formula	symmetry	case	experiment	method	result
wurtzite Si0.5Ge0.5	-	pressurized to 4 GPa	-	r2SCAN meta-GGA	relative enthalpy ΔH (vs. zincblende) 13.52 meV per atom
Bi2S3	-	nanosheet	-	HSE06@PBE	electron affinity 5.1 eV
L12 LuGa3	-	-	Debye temperature = 187 K (single crystal, Grüneisen-Bloch fit to resistivity)	DFT (PBEsol)	elastic constant C44 46.44 GPa; ν (Hill average) 0.259; longitudinal sound speed in the polycrystalline material 3.956 km s⁻¹; transverse elastic wave velocity in the polycrystal 2.257 km s⁻¹; elastic-constant Debye temperature T_D 286.1 K
Ru2Rh	Cmcm	-3% biaxial strain in the (100) plane	-	DFT (PBEsol)	mean density of states in a window of roughly ±0.2 eV centred on E_F 0.790 states/eV per atom; strain energy per atom 55.49 meV per atom; direction-averaged in-plane stress σ_ip (positive for tension) -22.52 GPa
ordered Sn0.5Ge0.5O2	Cmmm	pressurized to 2.5 GPa	-	DFT (PBEsol)	lattice constant a 6.428 Å; unit cell dimension b 6.528 Å; unit-cell parameter c 3.047 Å; mass per unit volume 6.632 g/cm³; average nearest-neighbor distance ⟨d_NN⟩ 1.924 Å; d_min(Ge–first shell) 1.881 Å
BaSrRuSnO6	I-4	-	-	DFT (PBE)	cell volume per atom 14 Å3/atom
Bi2O3	P-3m1	-	Bi2O3 (phase not stated): band gap = 2.8 eV (n-type electrode)	PBE0@PBE	calculated electronic band gap 2.7 eV
SrLa2NiO5	I4/mcm	-	-	PBE+U	calculated E_CBM − E_VBM over the mesh k-points only (may exceed the true E_g, taken as 0 if below 0.1 eV) 3.06 eV